Computed values

r2SCAN+D3(BJ) predicts that Cl5 Cs2 Mo1 O1(100) (I4mm) (7.2 Å thick) has a magnetic moment per atom of 0.1 μB per atom.